Simulation summary

Q: What does LC-ωPBE-D3(BJ)/SMD//B3LYP-D4 give for the NH3-aided aqueous reaction of water with the SiO2 model cluster Si(OH)3-OSi(OH)3 that breaks the Si–O bond (3 extra explicit H2O, [etchant] = 1 M, associative pathway) (remark: this method missed its lab check)?
A: The Gibbs free energy barrier at 25 °C (largest rise from the reactants or any preceding minimum) is 56.8 kJ/mol and the log₁₀(k_TST/s⁻¹) per bond (25 °C, [etchant] = 1 M) is 2.8.

Task: estimate the HISS result for a phosphorus-on-silicon substitution paired with an interstitial hydrogen atom (P_Si–H_i) in 4H-SiC (P63mc) (Si(h) site, total magnetization 0 μ_B (q = +2) and 1 μ_B (q = +1), metastable structure at q = +2) (remark: one charge is never the lowest (negative U); the pair isn't bound at some charges; one vibration describes it poorly; from an extrapolated curve; such values missed their lab check).
Answer: Huang–Rhys factor in charge state +1, starting from the geometry of charge state +2 17

Q: What does HISS give for the oxygen vacancy (V_O) in beta-Ga2O3 (C2/m) (O site surrounded by 3 Ga atoms averaging 1.91 Å away, m_tot(q = +2) = 0 μB, m_tot(q = +1) = 1 μB, q = +2 not in its ground-state configuration) (remark: one charge is never the lowest (negative U); one vibration describes it poorly; the host also self-traps holes; from an extrapolated curve; such barriers missed their lab check, and real ones can be far lower)?
A: The Marcus hole-capture barrier, q = +1 is 0.42 eV.

Q: What does ωB97X-D3(BJ) give for gaseous TaF3(OH) (name: trifluoro(hydroxo)tantalum)?
A: The distance from the tantalum centre to a ligand fluorine atom is 1.879 Å, the interatomic distance d(Ta-O) is 1.876 Å, the smallest F–Ta–F bond angle is 94 degrees, the largest F–Ta–F bond angle is 139 degrees, the θ_min(F–Ta–O) is 99 degrees and the largest fluorine–tantalum–oxygen bond angle is 141 degrees.

Q: What does r2SCAN+rVV10 give for TiCl4 adsorbed at the bare (110) facet of GaSb (molecular adsorbate, areal density 0.63 nm⁻²)?
A: The shortest Ti-Sb bond length between adsorbate and surface is 3.08 Å and the maximum change in Ti–Cl bond length upon adsorption is 0.105 Å.

Q: What does RPBE give for a hafnium-on-cobalt substitution (Hf_Co) in fluorite-type CoSi2 (remark: not checked against measurements)?
A: The P_min, lowest principal value of the elastic dipole tensor Pij (P > 0 for expansion) is 5.8 eV, the intermediate eigenvalue of the elastic dipole tensor (positive for lattice expansion) is 24.4 eV and the P1 (elastic dipole principal values ordered P1 ≥ P2 ≥ P3, positive for dilatation of the crystal) is 24.4 eV.

Q: What does RPBE//r2SCAN+rVV10 give for the reaction Mg(C5H5)2(g) + NH2* → NH(MgC5H5)* + C5H6(g) (exchange with a surface group; the two bonds swap partners) at a surface Ga atom on GaN(0001) surface with spectator H adatoms away from the reaction site (θ_H = 0.75 ML, neighbouring Ga site occupied by H, cell area 1.05 nm²) (remark: not checked against measurements; the surface rearranged as it relaxed)?
A: The ΔE‡ (from an intermediate) is 1.76 eV, the saddle-point energy relative to the separated reactants is 1.70 eV and the reverse barrier from an intermediate is 0.86 eV.

Task: estimate the transition-state theory on rev-vdW-DF2//r2SCAN+rVV10 result for the reaction [C2H5S]* + HfCl4 → Cl* + [C2H5S]HfCl3 at a full inhibitor layer of diethyl disulfide (bound by Et2S2 → 2 C2H5S*; 2.5 per nm²) on clean ruthenium (0001) surface (1.57 nm² periodic slab, gas held at 10 Pa) (remark: not checked against measurements; no saddle was found; the products lie above the transition state; with estimated vibrations).
Answer: log10 of the reactive sticking coefficient at 250 °C -9.6

Q: What does DFT (r2SCAN) give for an O atom (bonded to 2 In and 1 Ga; 2.77 Å from the defect) at an O vacancy holding one H (charge +1; as H on metal; the missing O was bonded to 1 In and 2 Ga; nearest metals Ga at 1.7 Å, In at 2.2 Å, Ga at 2.4 Å, Ga at 2.7 Å and Ga at 3.5 Å) in amorphous In-Ga mixed oxide with a molar In-to-Ga ratio of 3:1 (remark: not checked against measurements; a learned potential made the glass; without the cell's charged background, about 0.2 eV higher per unit of positive charge; with the core hole its sign may differ)?
A: The initial-state O 1s binding energy relative to the average for oxygen in the defect-free film is -0.52 eV and the change in the atom's initial-state O 1s binding energy on introducing the defect is 0.08 eV.

Q: What does DFT (r2SCAN) give for N on O's site next to N on O's site in hexagonal La2O3 (P-3m1) (in its lowest form at each charge) (remark: not checked against measurements)?
A: The (+3/+2) defect level above the top of the valence band is 1.70 eV, the pressure derivative of the (+3/+2) level position above the valence-band maximum is 9 meV/GPa and the pressure dependence of the (+3/+2) level depth below EC, d(EC − ET)/dP is -7 meV/GPa.

Task: estimate the PBEsol on HSE06 geometries result for nitrogen at a substitutional site (N_Si) in diamond cubic Si (Fd-3m) (charge 0, spin 1/2, about C3v symmetry, nucleus: Si with 4 Si at 2.35 Å, 3.73 Å from the atom with the most spin, mean of 3 alike) (remark: the isotropic part lacks core polarization).
Answer: ²⁹Si isotropic hf coupling (Axx + Ayy + Azz)/3 -25.9 MHz and anisotropic part b of the silicon-29 hyperfine interaction (where A∥ = a + 2b) -3.69 MHz

Q: What does rev-vdW-DF2 give for loss of one H atom from adsorbed CH3CH2CH to the surface, forming CH3CH2C* and H*, on Al-terminated Al3Ti(110) (remark: not checked against measurements)?
A: The reaction energy relative to isolated adsorbed species, without coadsorbate interactions is 0.18 eV.

Q: What does scalar-relativistic r2SCAN give for an isolated pair of neutral Si and Zr atoms (lowest electronic state found, relative to the separate atoms) (remark: not checked against measurements)?
A: The interaction potential at an internuclear distance of 0.2 Å is 10367.8 eV, the interaction potential at an internuclear distance of 0.25 Å is 6365.9 eV, the interaction potential at an internuclear distance of 0.3 Å is 4147.5 eV, the interaction potential at an internuclear distance of 0.35 Å is 2855.5 eV, the interaction potential at an internuclear distance of 0.4 Å is 2057.2 eV and the interaction potential at an internuclear distance of 0.45 Å is 1514.2 eV.

Task: estimate the rev-vdW-DF2 result for CCHCHCHCCHCHC adsorbed on Rh(111) with an O precoverage of 6.0 nm⁻² (A = 1.01 nm²) (remark: the layer rearranges into a higher form than its reference, and a lower one may exist).
Answer: total net Bader charge summed over the adsorbate atoms -0.61 e, work-function difference between the surface with and without the adsorbate -1.22 eV and highest harmonic wavenumber of the adsorbate 3078 cm^-1

Task: estimate the r2SCAN-D4//ωB97X-D3(BJ) result for gaseous Mo(NtBu)H⁺ (triplet, cation of: (tert-butylimido)hydridomolybdenum) (remark: the singlet is spin-contaminated, so the true gap is probably about twice this).
Answer: S–T gap E_singlet − E_triplet (without ZPVE) 0.28 eV

Task: estimate the CCSD(T)//ωB97X-D3(BJ) result for the gas-phase ion-pair formation e⁻ + LaMe3 → LaMe2⁺ + CH3⁻ + e⁻ (remark: not checked against measurements).
Answer: thermochemical reaction threshold ΔE(0 K) 7.86 eV

Q: What does harmonic transition-state theory on optB88-vdW//rev-vdW-DF2 give for the reaction SiCl2N(C(CH3)(NCH(CH3)2))(CH(CH3)2)* → iPr-amd* + SiCl2* on Ni/Si-terminated NiSi(111) (iPr-amd: N,N'-diisopropylacetamidinate) (remark: the same calculation in rev-vdW-DF2 missed its lab check on barriers)?
A: The log₁₀ of the forward rate constant kf (s⁻¹) at 200 °C is 2.1, the log₁₀ of the forward rate constant kf (s⁻¹) at 300 °C is 4.0, the log₁₀ of the forward rate constant kf (s⁻¹) at 400 °C is 5.2 and the log10 of the reverse reaction rate per site in s⁻¹ at unit coverages and 300 °C is -1.7.

Q: What does HSE06 + a hydrogenic model with r2SCAN's band mass give for an interstitial silicon atom (Si_i) in cubic SrTiO3 (remark: a lower state may be missing; the host's gap is unsure; this method missed its lab check)?
A: The (+4/+3) defect level above the top of the valence band is 3.31 eV, the (+4/+3) defect level below the bottom of the conduction band is 0.02 eV, the (+3/+2) defect level above the top of the valence band is 3.33 eV, the (+3/+2) defect level below the bottom of the conduction band is 0.00 eV, the (+2/+1) defect level above the top of the valence band is 3.33 eV and the (+2/+1) defect level below the bottom of the conduction band is 0.00 eV.

Q: What does ωB97M-V//ωB97X-D3(BJ) give for gaseous Ge(vinyl)4 (name: tetravinylgermane) (remark: not checked against measurements)?
A: The vertical IP is 9.56 eV and the adiabatic IP (cation undergoes rearrangement) is 8.02 eV.

Task: estimate the ωB97M-V//ωB97X-D3(BJ) result for the gas-phase dissociation Pd(allyl)H⁻ → Pd(allyl) + H⁻ (remark: not checked against measurements).
Answer: dissociation energy at 0 K 2.80 eV

Q: What does LAK on r2SCAN geometries give for an O atom (bonded to 1 In and 2 Zn; 2.58 Å from the defect) at an O vacancy (charge +2; the missing O was bonded to 1 In, 1 Ga and 2 Zn; nearest metals Zn at 2.0 Å, Zn at 2.3 Å, In at 2.6 Å, Ga at 2.9 Å and Ga at 3.2 Å) in amorphous mixed oxide of indium, gallium and zinc in the atomic proportions 5:1:3 (remark: such values missed their lab check; a learned potential made the glass; includes a lasting rearrangement of the glass)?
A: The ¹⁷O QCC (C_Q) is 4.20 MHz.

Q: What does scalar-relativistic r2SCAN give for an isolated neutral C–Cd atom pair (energetically lowest electronic state obtained)?
A: The HOMO energy at 1.6 Å is -5.91 eV, the HOMO energy at 1.8 Å is -5.88 eV and the HOMO energy at 2 Å is -5.70 eV.

Task: estimate the r2SCAN+rVV10//rev-vdW-DF2 result for MoO(NH)Cl* decomposition to MoONCl* + H* over Mo/N-terminated β-Mo2N(001) (remark: this method puts whole depositions too far uphill).
Answer: reaction energy relative to isolated adsorbed species, without coadsorbate interactions -0.22 eV

Task: estimate the detailed balance with unit sticking on RPBE//rev-vdW-DF2 result for atomic I adsorbed on Al-terminated Al3Ta(110) (remark: the same calculation in rev-vdW-DF2 missed its lab check on binding energies).
Answer: log10 of the rate constant for desorption in s⁻¹ at 200 °C -12.3, log10 of the rate constant for desorption in s⁻¹ at 300 °C -7.8 and log10 of the rate constant for desorption in s⁻¹ at 400 °C -4.6

Task: estimate the hybrid DFT (HSE06) result for substitutional F on the O site in amorphous In-Ga-O (In:Ga = 1:5) (O site, pre-defect bonds 1.82/1.85 Å to Ga and 2.13 Å to In, EF = EC, vs. ½F2 and ½O2) (remark: a learned potential made the glass; not checked against measurements; one site in one model; includes a lasting rearrangement of the glass).
Answer: E_f (q = -1) 0.99 eV

Q: What does LAK on r2SCAN geometries give for an O atom (bonded to 2 In and 1 Ga; 3.75 Å from the defect) at an O vacancy holding one H (charge -1; as H on metal; the missing O was bonded to 3 In; nearest metals In at 1.6 Å, In at 1.9 Å, In at 2.1 Å, Zn at 3.0 Å and Zn at 3.3 Å) in InGaZnO4 (amorphous, low density, 4.75 g/cm³) (remark: such values missed their lab check; a learned potential made the glass; it may ionize in a larger cell; metals trap two of the electrons, and in HSE06 such forms are almost never as stable as charge +1)?
A: The ¹⁷O QCC (C_Q) is -3.72 MHz.

Task: estimate the r2SCAN ΔSCF on r2SCAN+rVV10 geometries result for a C atom (in C2H5S; bonded to 2 H, C and S) of the adsorbed product of the step OH* + EtSH → SEt* + H2O on hydroxylated α-Al2O3(0001) (15.3 bridging OH/nm²) (adsorption density 0.73 nm⁻²) (remark: its lab check passed, but had no case like this; the product may have lower forms).
Answer: C 1s XPS peak position on a binding-energy scale zeroed at the adsorbate-free surface's vacuum level and calibrated with one measured line 289.19 eV

Q: What does r2SCAN + transition-state theory with r2SCAN vibrations give for a surface Y vacancy on Y-terminated YSi(010) (CrB structure) (most stable termination, unreconstructed) (remark: this method missed its lab check on pure metals' adatoms; uses lower magnetic states in which it wasn't relaxed; this ideal face wouldn't be stable in equilibrium)?
A: The log₁₀(D∥ / cm² s⁻¹) of the defect at 300 °C, parallel to [001] is -24.8, the log₁₀ δD (surface mass transport, cm³/s, 100 °C, along [001], stoichiometric) is -53.0, the log₁₀ δD (surface mass transport, cm³/s, 300 °C, along [001], stoichiometric) is -37.7 and the log₁₀ δD (surface mass transport, cm³/s, 400 °C, along [001], stoichiometric) is -33.5.

Q: What does DFT (r2SCAN) give for slip along [001] on the (110) plane of RuAl (Pm-3m) (3% tensile strain normal to the plane, including the work done against the constant normal stress) (remark: not checked against measurements; this method probably overstates the magnetism)?
A: The unstable SFE with out-of-plane relaxation only is 793 mJ/m², the normalized displacement at the GSFE curve maximum, with atoms relaxed only normal to the fault plane is 0.38 and the maximum restoring stress, relaxation along the plane normal only is 13.43 GPa.

Q: What does hybrid DFT (HSE06) give for the NH-decorated oxygen vacancy close to the a-SiO2/a-InGaZnO4 interface in model 2 (in the amorphous InGaZnO4, 0.5 Å away from interface 1) (remark: one site in one model; shallow levels aren't counted; the passivant doesn't stay bonded at the defect; includes a wider rearrangement of the stack)?
A: The stable charge state at the VBM of amorphous InGaZnO4 is 3 e and the stable charge q with the Fermi energy at the amorphous InGaZnO4 conduction-band edge is 0.00 e.

Q: What does r2SCAN on r2SCAN+rVV10 geometries give for a free-standing (111) film of 5 cation layers cut from monoclinic (P21/c) ZrO2 (with 6 H2O taken up on each face per 49 Å² cell) (remark: the same calculation in r2SCAN+rVV10 missed its lab check)?
A: The surface energy σ (mean of both faces, relative to the crystal and free H2O at 0 K) is -0.63 J m-2 and the adsorption energy per H2O relative to the bare film (negative if favorable) is -1.014 eV.

Q: What does HSE06 ΔSCF on r2SCAN+rVV10 geometries give for a Ti atom (bonded to 4 O, and to O of the surface) of intact adsorbed Ti(OEt)4 on hydroxylated α-cristobalite SiO2(101) (single silanols, 4.9 OH/nm²) (adsorption density 0.61 nm⁻²) (remark: not checked against measurements; less sure for a transition metal in a compound)?
A: The core-level Ti 2p3/2 binding-energy shift (relative to Ti bonded to 4 O in gaseous Ti(OEt)4) is 0.15 eV.